formula  space group  case  functional  remark  result
Nb3W4Mo  P4/mmm  -3% uniaxial strain along [110]  r2SCAN  doubtful: two programs disagree under PBEsol  real part of the complex refractive index at 589 nm 3.343; extinction coefficient at 589 nm 3.535
Sr2Mg2SiGe  Pmc21  -  HSE06  doubtful  real part of the complex refractive index at 589 nm 4.852
LaIn2BiSe4  P2/m  +2.4% (010) biaxial strain  r2SCAN  doubtful  real part of the complex refractive index at 589 nm 4.521; extinction coefficient at 589 nm 1.301
Hf2SSeTe2  Pmm2  -  r2SCAN  doubtful  real part of the complex refractive index at 589 nm 3.374